Calculated properties

r2SCAN+rVV10 predicts that a KNa2P(100) slab (Pmmn, No. 59) (9.8 Å film) has an ionization potential of 3.20 eV.